Relaxed structures from a DFT study of MoF5 adsorbed on Mo(110) precovered with 7.1 CH3 per nm²

They can include metastable forms and reference structures, such as a clean host or a free molecule. Learned potentials proposed many of the starting structures, and made any amorphous part.

A slab (C8F5H24Mo65, net moment 0.6 μB), relaxed in rev-vdW-DF2 with the first 32 atoms held:
102
Lattice="10.9074 0 0 -3.6358 10.2836 0 0 0 25" pbc="T T F"
Mo 0 0 6
Mo 2.727 0 6
Mo 5.454 0 6
Mo 8.181 0 6
Mo -0.909 2.571 6
Mo 1.818 2.571 6
Mo 4.545 2.571 6
Mo 7.272 2.571 6
Mo -1.818 5.142 6
Mo 0.909 5.142 6
Mo 3.636 5.142 6
Mo 6.363 5.142 6
Mo -2.727 7.713 6
Mo 0 7.713 6
Mo 2.727 7.713 6
Mo 5.454 7.713 6
Mo 0.909 1.285 8.226
Mo 3.636 1.285 8.226
Mo 6.363 1.285 8.226
Mo 9.089 1.285 8.226
Mo 0 3.856 8.226
Mo 2.727 3.856 8.226
Mo 5.454 3.856 8.226
Mo 8.181 3.856 8.226
Mo -0.909 6.427 8.226
Mo 1.818 6.427 8.226
Mo 4.545 6.427 8.226
Mo 7.272 6.427 8.226
Mo -1.818 8.998 8.226
Mo 0.909 8.998 8.226
Mo 3.636 8.998 8.226
Mo 6.363 8.998 8.226
Mo 2.746 0.02 10.414
Mo 1.835 2.582 10.44
Mo 3.596 5.149 10.412
Mo 6.351 5.116 10.427
Mo -2.726 7.709 10.417
Mo 7.275 2.537 10.471
Mo -0.895 2.571 10.474
Mo 4.532 2.573 10.453
Mo 0.906 5.146 10.474
Mo 9.075 5.144 10.472
Mo -0.012 7.726 10.454
Mo 2.726 7.731 10.47
Mo 5.444 7.718 10.498
Mo -3.606 10.263 10.464
Mo 1.853 10.27 10.496
Mo 4.562 10.27 10.51
Mo 5.41 3.943 12.496
Mo 9.127 1.177 12.621
Mo 3.649 1.367 12.577
Mo -0.057 3.804 12.61
Mo 1.762 6.343 12.577
Mo 4.532 6.433 12.586
Mo -1.712 9.106 12.639
Mo 0.975 9.058 12.622
Mo 0.85 1.3 12.662
Mo 6.434 1.348 12.692
Mo 8.217 3.817 12.678
Mo 7.246 6.352 12.669
Mo -0.956 6.51 12.65
Mo 6.498 8.906 12.665
Mo 2.723 3.855 12.771
Mo 3.525 8.856 12.97
C 6.399 3.169 14.349
C 7.747 0.49 14.399
C 3.307 2.499 14.609
C 9.464 3.878 14.576
H 5.686 4.006 14.608
C 2.026 5.053 14.609
H 4.753 6.402 14.621
H 8.702 0.977 14.72
H 3.748 1.455 14.689
H -0.384 4.184 14.736
H 1.515 6.052 14.696
C 4.211 7.405 14.678
Mo -2.641 7.709 14.686
C 1.72 8.897 14.728
H 4.317 9.708 14.691
C 0.312 1.372 14.802
H 5.961 2.284 14.848
F 7.084 6.065 14.822
F -0.909 6.63 14.8
F 6.634 8.92 14.837
F -1.395 9.299 14.772
H 0.834 9.591 14.752
H 7.304 3.43 14.914
H 1.199 0.739 15
H 8.924 4.7 15.064
H 7.039 0.826 15.171
H 2.396 2.437 15.207
H 9.338 2.962 15.166
H 4.029 3.11 15.163
H 1.345 4.404 15.178
H 2.948 5.139 15.201
H 1.394 7.958 15.197
H 10.401 0.84 15.297
H 0.459 2.329 15.314
H 3.332 7.184 15.29
H 4.93 7.961 15.291
H 2.424 9.375 15.416
F -2.639 7.693 16.621

A slab (C8F5H24Mo65, net moment 0.6 μB), relaxed in rev-vdW-DF2 with the first 32 atoms held:
102
Lattice="10.9074 0 0 -3.6358 10.2836 0 0 0 25" pbc="T T F"
Mo 0 0 6
Mo 2.727 0 6
Mo 5.454 0 6
Mo 8.181 0 6
Mo -0.909 2.571 6
Mo 1.818 2.571 6
Mo 4.545 2.571 6
Mo 7.272 2.571 6
Mo -1.818 5.142 6
Mo 0.909 5.142 6
Mo 3.636 5.142 6
Mo 6.363 5.142 6
Mo -2.727 7.713 6
Mo 0 7.713 6
Mo 2.727 7.713 6
Mo 5.454 7.713 6
Mo 0.909 1.285 8.226
Mo 3.636 1.285 8.226
Mo 6.363 1.285 8.226
Mo 9.089 1.285 8.226
Mo 0 3.856 8.226
Mo 2.727 3.856 8.226
Mo 5.454 3.856 8.226
Mo 8.181 3.856 8.226
Mo -0.909 6.427 8.226
Mo 1.818 6.427 8.226
Mo 4.545 6.427 8.226
Mo 7.272 6.427 8.226
Mo -1.818 8.998 8.226
Mo 0.909 8.998 8.226
Mo 3.636 8.998 8.226
Mo 6.363 8.998 8.226
Mo 8.161 0.034 10.415
Mo 1.817 2.536 10.392
Mo 0.939 5.128 10.438
Mo 3.642 5.139 10.415
Mo 5.468 7.725 10.43
Mo -0.003 0.008 10.451
Mo 5.438 0.001 10.472
Mo 4.532 2.58 10.457
Mo 7.27 2.583 10.504
Mo 9.981 2.564 10.472
Mo 6.364 5.142 10.515
Mo 9.074 5.129 10.482
Mo -2.7 7.723 10.459
Mo 0.014 7.712 10.493
Mo 2.717 7.723 10.499
Mo -0.884 10.256 10.491
Mo -0.008 3.847 12.533
Mo 6.265 8.986 12.494
Mo 0.849 1.218 12.583
Mo 3.59 1.209 12.619
Mo 6.416 1.375 12.575
Mo 2.651 3.711 12.622
Mo 1.906 6.312 12.645
Mo -0.807 6.471 12.567
Mo 3.62 9 12.592
Mo 5.343 3.871 12.669
Mo 7.304 6.41 12.699
Mo 4.568 6.469 12.686
Mo -1.849 8.905 12.699
Mo 9.095 1.267 12.755
Mo 8.305 4.015 12.841
Mo 1.007 9.168 12.977
C 7.361 8.323 14.336
C -0.585 7.948 14.388
C -0.355 1.134 14.606
C 7.698 1.57 14.587
C -0.808 4.225 14.597
H 6.345 8.726 14.617
H 3.734 8.823 14.626
C 3.996 0.558 14.731
H 0.778 1.072 14.688
H 3.097 1.24 14.733
H 6.577 1.621 14.678
H 0.207 3.764 14.713
Mo 3.557 5.068 14.692
C 7.484 5.236 14.689
H -0.642 6.862 14.662
H 0.483 8.153 14.679
C 2.603 8.965 14.688
H -2.838 9.1 14.709
F 2.395 3.412 14.757
F 5.14 3.781 14.83
F 1.82 6.146 14.812
F 4.733 6.723 14.846
H 6.518 5.703 14.935
H 7.301 4.199 15.021
H 7.488 7.462 14.999
H -0.722 5.201 15.087
H 10.225 0.246 15.157
H 7.989 0.685 15.172
H 4.798 1.122 15.225
H -0.597 1.999 15.226
H 8 2.447 15.175
H 9.447 3.619 15.237
H -1.146 8.428 15.205
H 8.256 5.659 15.345
H 2.334 8.08 15.277
H 2.502 9.85 15.325
H 0.054 10.042 15.413
F 3.543 5.073 16.629

A slab (C8F5H24Mo65, net moment 0.6 μB), relaxed in rev-vdW-DF2 with the first 32 atoms held:
102
Lattice="10.9074 0 0 -3.6358 10.2836 0 0 0 25" pbc="T T F"
Mo 0 0 6
Mo 2.727 0 6
Mo 5.454 0 6
Mo 8.181 0 6
Mo -0.909 2.571 6
Mo 1.818 2.571 6
Mo 4.545 2.571 6
Mo 7.272 2.571 6
Mo -1.818 5.142 6
Mo 0.909 5.142 6
Mo 3.636 5.142 6
Mo 6.363 5.142 6
Mo -2.727 7.713 6
Mo 0 7.713 6
Mo 2.727 7.713 6
Mo 5.454 7.713 6
Mo 0.909 1.285 8.226
Mo 3.636 1.285 8.226
Mo 6.363 1.285 8.226
Mo 9.089 1.285 8.226
Mo 0 3.856 8.226
Mo 2.727 3.856 8.226
Mo 5.454 3.856 8.226
Mo 8.181 3.856 8.226
Mo -0.909 6.427 8.226
Mo 1.818 6.427 8.226
Mo 4.545 6.427 8.226
Mo 7.272 6.427 8.226
Mo -1.818 8.998 8.226
Mo 0.909 8.998 8.226
Mo 3.636 8.998 8.226
Mo 6.363 8.998 8.226
Mo 8.156 0.033 10.415
Mo 1.831 2.524 10.407
Mo 0.938 5.125 10.443
Mo 3.645 5.139 10.418
Mo 5.474 7.727 10.425
Mo -0.001 0.006 10.451
Mo 5.433 0.016 10.464
Mo 4.533 2.583 10.457
Mo 7.264 2.584 10.51
Mo 9.979 2.564 10.474
Mo 6.363 5.143 10.513
Mo 9.068 5.132 10.487
Mo -2.702 7.72 10.457
Mo 0.004 7.711 10.484
Mo 2.726 7.725 10.477
Mo -0.89 10.257 10.476
Mo -0.004 3.85 12.518
Mo 6.266 8.995 12.494
Mo 0.874 1.206 12.582
Mo 6.385 1.388 12.585
Mo 2.67 3.692 12.638
Mo 1.892 6.319 12.636
Mo -0.827 6.463 12.594
Mo 3.638 9.001 12.565
Mo 3.637 1.197 12.737
Mo 5.348 3.89 12.685
Mo 7.306 6.415 12.703
Mo 4.566 6.479 12.67
Mo -1.844 8.91 12.697
Mo 9.103 1.268 12.759
Mo 8.283 4.001 12.834
Mo 0.979 9.028 12.775
C 7.348 8.342 14.348
C -0.581 8.05 14.403
C -0.361 1.174 14.601
C 7.681 1.582 14.581
C -0.806 4.29 14.562
H 6.324 8.734 14.619
C 2.522 9.03 14.588
H 3.66 9.044 14.622
H 0.771 1.122 14.679
H 6.557 1.606 14.681
H 0.203 3.826 14.703
Mo 3.534 5.123 14.685
C 7.478 5.26 14.69
H -0.62 6.984 14.734
H 0.473 8.315 14.672
H -2.867 9.121 14.733
F 2.324 3.512 14.766
F 5.134 3.869 14.848
F 1.793 6.187 14.793
F 4.716 6.771 14.829
C 3.795 0.969 14.924
H 7.315 4.217 15.012
H -0.719 5.275 15.037
H 6.51 5.71 14.954
H 7.473 7.477 15.004
H 10.231 0.288 15.164
H 7.989 0.707 15.173
H 2.819 1.425 15.174
H -0.608 2.045 15.213
H 7.968 2.466 15.169
H 9.433 3.701 15.202
H 2.308 8.142 15.193
H -1.147 8.581 15.183
H 2.242 9.925 15.153
H 8.254 5.685 15.338
H 3.828 0 15.434
H 4.558 1.627 15.367
F 3.518 5.147 16.621

A slab (C8F5H24Mo65), relaxed in rev-vdW-DF2 with the first 32 atoms held:
102
Lattice="10.9074 0 0 -3.6358 10.2836 0 0 0 25" pbc="T T F"
Mo 0 0 6
Mo 2.727 0 6
Mo 5.454 0 6
Mo 8.181 0 6
Mo -0.909 2.571 6
Mo 1.818 2.571 6
Mo 4.545 2.571 6
Mo 7.272 2.571 6
Mo -1.818 5.142 6
Mo 0.909 5.142 6
Mo 3.636 5.142 6
Mo 6.363 5.142 6
Mo -2.727 7.713 6
Mo 0 7.713 6
Mo 2.727 7.713 6
Mo 5.454 7.713 6
Mo 0.909 1.285 8.226
Mo 3.636 1.285 8.226
Mo 6.363 1.285 8.226
Mo 9.089 1.285 8.226
Mo 0 3.856 8.226
Mo 2.727 3.856 8.226
Mo 5.454 3.856 8.226
Mo 8.181 3.856 8.226
Mo -0.909 6.427 8.226
Mo 1.818 6.427 8.226
Mo 4.545 6.427 8.226
Mo 7.272 6.427 8.226
Mo -1.818 8.998 8.226
Mo 0.909 8.998 8.226
Mo 3.636 8.998 8.226
Mo 6.363 8.998 8.226
Mo 9.988 2.558 10.402
Mo 0.905 5.12 10.44
Mo 6.358 5.123 10.45
Mo 9.083 5.143 10.437
Mo 8.176 7.717 10.445
Mo 4.57 10.261 10.45
Mo 2.775 0.034 10.468
Mo 5.447 0.03 10.463
Mo 1.819 2.57 10.466
Mo 4.532 2.605 10.524
Mo 7.286 2.57 10.461
Mo 3.635 5.114 10.471
Mo 0.013 7.73 10.47
Mo 2.707 7.718 10.466
Mo 5.472 7.693 10.467
Mo 7.265 10.279 10.477
Mo 3.646 9.016 12.518
Mo 6.362 1.206 12.597
Mo 0.911 1.342 12.587
Mo 8.186 3.782 12.585
Mo 0.007 3.868 12.574
Mo -0.967 6.36 12.618
Mo 4.594 6.444 12.589
Mo 1.827 6.501 12.592
Mo -1.759 9.011 12.551
Mo 3.624 1.299 12.666
Mo 5.469 3.912 12.739
Mo 7.271 6.401 12.661
Mo 9.121 1.268 12.76
Mo 2.704 3.98 12.785
Mo 6.417 9.031 12.773
Mo 0.926 8.908 12.867
C 4.695 8.122 14.318
C 5.044 0.692 14.48
C 6.989 3.628 14.544
F -0.731 8.919 14.542
C 2.139 1.321 14.551
H 8.111 3.791 14.637
H -0.086 3.978 14.618
C 1.033 4.204 14.591
C 4.247 4.269 14.637
Mo -2.404 7.671 14.639
H 6.138 0.83 14.698
H 1.03 1.462 14.708
H 2.306 6.709 14.675
H 4.433 7.103 14.703
C 1.618 7.601 14.659
H 3.858 8.778 14.674
H 3.156 4.431 14.815
F -1.002 6.216 14.76
F 6.974 6.411 14.881
F 7.224 9.202 14.902
C 9.128 1.274 14.967
H 5.537 8.43 14.95
H 1.187 10.015 14.978
H 2.385 0.411 15.101
H 4.538 1.448 15.096
H 2.575 2.167 15.095
H 6.83 2.67 15.054
H 1.069 5.189 15.067
H 4.685 5.166 15.106
H 6.619 4.428 15.19
H 0.731 7.333 15.24
H 4.511 3.417 15.285
H 1.413 3.475 15.315
H 2.204 8.316 15.253
H 9.949 0.661 15.361
H 8.198 0.845 15.381
H 9.248 2.282 15.389
F -2.158 7.775 16.558

A slab (C8F5H24Mo65, net moment 0.6 μB), relaxed in rev-vdW-DF2 with the first 32 atoms held:
102
Lattice="10.9074 0 0 -3.6358 10.2836 0 0 0 25" pbc="T T F"
Mo 0 0 6
Mo 2.727 0 6
Mo 5.454 0 6
Mo 8.181 0 6
Mo -0.909 2.571 6
Mo 1.818 2.571 6
Mo 4.545 2.571 6
Mo 7.272 2.571 6
Mo -1.818 5.142 6
Mo 0.909 5.142 6
Mo 3.636 5.142 6
Mo 6.363 5.142 6
Mo -2.727 7.713 6
Mo 0 7.713 6
Mo 2.727 7.713 6
Mo 5.454 7.713 6
Mo 0.909 1.285 8.226
Mo 3.636 1.285 8.226
Mo 6.363 1.285 8.226
Mo 9.089 1.285 8.226
Mo 0 3.856 8.226
Mo 2.727 3.856 8.226
Mo 5.454 3.856 8.226
Mo 8.181 3.856 8.226
Mo -0.909 6.427 8.226
Mo 1.818 6.427 8.226
Mo 4.545 6.427 8.226
Mo 7.272 6.427 8.226
Mo -1.818 8.998 8.226
Mo 0.909 8.998 8.226
Mo 3.636 8.998 8.226
Mo 6.363 8.998 8.226
Mo 2.763 0.019 10.422
Mo 1.8 2.617 10.419
Mo 4.559 2.565 10.442
Mo 3.619 5.152 10.408
Mo -2.716 7.705 10.419
Mo 5.486 7.701 10.447
Mo 0.013 0.005 10.471
Mo 7.281 2.53 10.491
Mo 9.975 2.582 10.504
Mo 0.884 5.149 10.468
Mo 6.349 5.101 10.45
Mo 9.085 5.125 10.496
Mo -0.001 7.714 10.472
Mo 2.725 7.699 10.469
Mo 1.838 10.273 10.473
Mo 4.543 10.278 10.494
Mo 3.587 1.324 12.507
Mo 5.345 3.861 12.525
Mo 0.905 1.273 12.56
Mo 2.692 3.844 12.594
Mo 7.208 6.319 12.644
Mo 1.865 6.502 12.606
Mo 3.747 9.011 12.589
Mo -1.752 9.051 12.636
Mo 8.216 3.774 12.73
Mo 0.026 3.91 12.741
Mo 4.499 6.407 12.733
Mo -0.944 6.479 12.657
Mo 6.457 8.878 12.661
Mo 0.966 9.018 12.687
Mo 9.192 1.217 12.762
Mo 6.391 1.264 12.807
C 4.482 0.58 14.398
C 6.428 3.185 14.382
C 7.621 0.191 14.452
H 0.995 1.023 14.606
C -0.138 1.133 14.591
H 3.548 1.187 14.62
C 1.683 3.934 14.635
C 1.53 7.817 14.565
H 4.176 9.366 14.596
H 5.444 3.674 14.655
H 2.814 3.869 14.708
C 9.361 3.894 14.651
H 1.655 6.711 14.7
Mo -2.698 7.697 14.674
H 8.595 0.621 14.79
H 7.175 3.876 14.803
H -0.464 4.081 14.836
F 7.163 5.987 14.785
F -0.992 6.604 14.809
F 6.433 8.674 14.835
F -1.543 9.341 14.8
C 4.311 6.397 14.927
H 0.613 9.887 14.852
H 6.487 2.314 15.046
H 5.234 1.024 15.056
H 8.9 4.769 15.119
H 0.605 7.988 15.133
H 2.378 8.249 15.111
H 10.483 0.239 15.152
H -0.323 2.002 15.225
H 1.345 3.06 15.203
H 1.437 4.834 15.218
H 5.145 5.746 15.233
H 6.963 0.407 15.308
H 9.12 3.012 15.258
H 3.402 5.974 15.371
H 4.507 7.375 15.39
F -2.684 7.717 16.611

A slab (C8F5H24Mo65, net moment 1.5 μB), relaxed in rev-vdW-DF2 with the first 32 atoms held:
102
Lattice="10.9074 0 0 -3.6358 10.2836 0 0 0 25" pbc="T T F"
Mo 0 0 6
Mo 2.727 0 6
Mo 5.454 0 6
Mo 8.181 0 6
Mo -0.909 2.571 6
Mo 1.818 2.571 6
Mo 4.545 2.571 6
Mo 7.272 2.571 6
Mo -1.818 5.142 6
Mo 0.909 5.142 6
Mo 3.636 5.142 6
Mo 6.363 5.142 6
Mo -2.727 7.713 6
Mo 0 7.713 6
Mo 2.727 7.713 6
Mo 5.454 7.713 6
Mo 0.909 1.285 8.226
Mo 3.636 1.285 8.226
Mo 6.363 1.285 8.226
Mo 9.089 1.285 8.226
Mo 0 3.856 8.226
Mo 2.727 3.856 8.226
Mo 5.454 3.856 8.226
Mo 8.181 3.856 8.226
Mo -0.909 6.427 8.226
Mo 1.818 6.427 8.226
Mo 4.545 6.427 8.226
Mo 7.272 6.427 8.226
Mo -1.818 8.998 8.226
Mo 0.909 8.998 8.226
Mo 3.636 8.998 8.226
Mo 6.363 8.998 8.226
Mo 2.714 0.017 10.443
Mo 8.189 0.002 10.445
Mo -0.902 2.576 10.45
Mo 6.371 5.146 10.449
Mo 7.261 10.274 10.449
Mo 5.439 0.015 10.482
Mo 1.832 2.54 10.459
Mo 4.552 2.575 10.473
Mo 7.257 2.565 10.457
Mo 0.899 5.147 10.483
Mo 3.621 5.142 10.489
Mo 9.093 5.129 10.454
Mo -2.693 7.714 10.451
Mo 0.013 7.702 10.492
Mo 2.71 7.733 10.453
Mo 5.444 7.718 10.46
Mo 9.06 1.24 12.611
Mo 0.933 1.301 12.614
Mo 6.368 1.334 12.582
Mo -0.012 3.828 12.588
Mo 2.713 3.936 12.624
Mo 8.231 3.856 12.62
Mo 4.55 6.449 12.584
Mo 7.198 6.397 12.582
Mo -1.865 8.928 12.612
Mo 6.354 8.99 12.597
Mo 0.899 9.068 12.559
Mo 5.503 3.845 12.702
Mo -0.96 6.439 12.75
Mo 3.617 8.985 12.694
Mo 3.562 1.31 12.789
Mo 1.847 6.406 12.794
C 5.331 2.029 14.443
C -1.208 4.46 14.401
C 5.774 5.773 14.395
C 1.966 8.312 14.395
C 5.335 9.926 14.396
C -1.479 7.71 14.628
H 9.081 0.733 14.699
H 1.013 1.246 14.706
C 2.148 1.335 14.65
H 2.835 4.104 14.727
H 8.703 4.05 14.749
C 2.32 5.109 14.655
H 6.777 6.194 14.683
H -1.864 8.774 14.713
H 6.2 1.42 14.818
H 4.43 1.479 14.816
H 5.716 4.756 14.83
H 4.98 6.427 14.845
H 1.682 7.314 14.81
H 1.153 8.999 14.763
H -0.461 3.778 14.879
H -1.119 5.425 14.935
H 6.17 9.413 14.93
H 4.422 9.597 14.929
H 2.856 8.575 14.998
H 5.347 2.941 15.067
H 2.486 0.457 15.227
H 1.384 4.989 15.224
H -2.242 7.167 15.206
H -0.55 7.718 15.221
H 2.345 2.234 15.253
H 2.997 5.728 15.263
F 6.599 7.728 16.425
F 4.763 4.656 16.895
F 4.027 7.237 16.884
F 7.357 5.285 17.172
Mo 5.691 6.26 17.166
F 5.692 6.567 18.985

A slab (C8H24Mo64), relaxed in rev-vdW-DF2 with the first 32 atoms held:
96
Lattice="10.9074 0 0 -3.6358 10.2836 0 0 0 25" pbc="T T F"
Mo 0 0 6
Mo 2.727 0 6
Mo 5.454 0 6
Mo 8.181 0 6
Mo -0.909 2.571 6
Mo 1.818 2.571 6
Mo 4.545 2.571 6
Mo 7.272 2.571 6
Mo -1.818 5.142 6
Mo 0.909 5.142 6
Mo 3.636 5.142 6
Mo 6.363 5.142 6
Mo -2.727 7.713 6
Mo 0 7.713 6
Mo 2.727 7.713 6
Mo 5.454 7.713 6
Mo 0.909 1.285 8.226
Mo 3.636 1.285 8.226
Mo 6.363 1.285 8.226
Mo 9.089 1.285 8.226
Mo 0 3.856 8.226
Mo 2.727 3.856 8.226
Mo 5.454 3.856 8.226
Mo 8.181 3.856 8.226
Mo -0.909 6.427 8.226
Mo 1.818 6.427 8.226
Mo 4.545 6.427 8.226
Mo 7.272 6.427 8.226
Mo -1.818 8.998 8.226
Mo 0.909 8.998 8.226
Mo 3.636 8.998 8.226
Mo 6.363 8.998 8.226
Mo 1.848 2.552 10.447
Mo 3.619 5.144 10.431
Mo 6.358 5.137 10.441
Mo -2.713 7.728 10.446
Mo 0.006 7.717 10.445
Mo -0.006 0.019 10.466
Mo 8.18 0.011 10.482
Mo -0.901 2.568 10.47
Mo 4.52 2.56 10.459
Mo 7.277 2.558 10.477
Mo 0.928 5.137 10.476
Mo 9.089 5.134 10.465
Mo 2.717 7.741 10.471
Mo 5.447 7.731 10.46
Mo -0.911 10.27 10.451
Mo 1.807 10.271 10.47
Mo 0.039 3.82 12.544
Mo 0.856 1.222 12.629
Mo 3.67 1.329 12.636
Mo 6.429 1.352 12.614
Mo 5.478 3.972 12.561
Mo -0.944 6.425 12.636
Mo 1.795 6.35 12.598
Mo 7.272 6.385 12.593
Mo 4.515 6.499 12.566
Mo -1.822 8.936 12.59
Mo 6.316 8.907 12.603
Mo 0.89 9.042 12.648
Mo 8.223 3.913 12.696
Mo 3.552 8.968 12.737
Mo 9.091 1.291 12.758
Mo 2.76 3.854 12.796
C -0.963 4.745 14.377
C 6.813 4.768 14.379
C 4.951 8.102 14.41
C -0.353 1.136 14.64
C 7.67 1.488 14.633
H 5.72 4.519 14.576
C 2.32 5.243 14.639
H 6.045 8.348 14.623
C 2.063 8.964 14.639
H 0.76 0.955 14.746
H 3.767 1.448 14.741
H 6.549 1.637 14.727
C 3.33 2.495 14.652
H -0.858 5.825 14.712
H 6.898 5.862 14.674
H 1.697 6.178 14.74
H 4.884 7.013 14.699
H -0.054 4.24 14.778
H 0.946 9.121 14.769
H 9.123 4.351 14.99
H 10.138 0.265 15.167
H 7.899 0.589 15.225
H -0.564 2.037 15.238
H 2.403 2.446 15.244
H 8.068 2.351 15.186
H 4.063 3.105 15.203
H 7.318 4.253 15.212
H 3.27 5.457 15.155
H 2.276 8.05 15.211
H 4.412 8.616 15.221
H 2.49 9.819 15.181
H 1.762 4.529 15.263
